Simulation summary

Compound & Space group & Case & Functional & Result & experiment \\
\hline
europium bismuth antimonide Eu2BiSb2 & #71 & at 1 GPa & PBEsol & lattice parameter a 4.384 Å; lattice constant b 7.627 Å; unit-cell edge length c 8.705 Å; density ρ 8.630 g/cm³; average nearest-neighbour interatomic distance 3.163 Å; shortest bond length from Eu to its first coordination sphere 3.272 Å & - \\
manganese diboride & #191 & uniaxially strained by +2.4% along [0001] & PBEsol & lattice parameter a 2.973 Å; unit-cell edge length c 2.950 Å; density ρ 5.627 g/cm³; average nearest-neighbour interatomic distance 1.899 Å; shortest bond length from Mn to its first coordination sphere 2.263 Å; maximum first-shell Mn–neighbour separation r_max 2.263 Å & unstrained MnB2 (AlB2 type, P6/mmm): a = 3.007, c = 3.037 Å; unstrained MnB2 (hexagonal, P6/mmm): density = 5.3 g/cm³ (298 K) \\
gold indium tin antimonide Au4In3Sn3Sb2 & #160 & - & r2SCAN & lattice parameter a 4.653 Å; unit-cell edge length c 48.17 Å; density ρ 9.555 g/cm³; average nearest-neighbour interatomic distance 2.866 Å; shortest bond length from In to its first coordination sphere 2.821 Å; maximum first-shell In–neighbour separation r_max 3.435 Å & - \\
Sc-Ni-Al compound ScNiAl2 & #63 & uniaxially strained by +3.6% along [100] & r2SCAN & lattice parameter a 4.130 Å; lattice constant b 9.452 Å; unit-cell edge length c 6.548 Å; density ρ 4.096 g/cm³; average nearest-neighbour interatomic distance 2.449 Å; shortest bond length from Ni to its first coordination sphere 2.404 Å & - \\
calcium silver germanide Ca4Ag3Ge & #166 & at 1.5 GPa & r2SCAN & lattice parameter a 5.105 Å; unit-cell edge length c 25.35 Å; density ρ 4.846 g/cm³; average nearest-neighbour interatomic distance 3.097 Å; shortest bond length from Ca to its first coordination sphere 3.075 Å; maximum first-shell Ca–neighbour separation r_max 3.622 Å & - \\
SiCoGe & #62 & uniaxially strained by -2% along [010] & r2SCAN & lattice parameter a 7.134 Å; lattice constant b 3.699 Å; unit-cell edge length c 6.331 Å; density ρ 6.347 g/cm³; average nearest-neighbour interatomic distance 2.300 Å; shortest bond length from Co to its first coordination sphere 2.247 Å & - \\
Ge3SiC4 & #187 & uniaxially strained by +2% along [11-20] & r2SCAN+rVV10 & lattice parameter a 3.184 Å; unit-cell edge length c 13.75 Å; density ρ 3.993 g/cm³; average nearest-neighbour interatomic distance 1.841 Å; shortest bond length from Si to its first coordination sphere 1.837 Å; maximum first-shell Si–neighbour separation r_max 1.857 Å & - \\
CdI2-type silicon disulfide & - & - & r2SCAN+D3(BJ) & lattice parameter a 3.275 Å; unit-cell edge length c 5.850 Å; density ρ 2.818 g/cm³; average nearest-neighbour interatomic distance 2.301 Å & SiS2 (orthorhombic, Ibam): density = 2.02 g/cm³ \\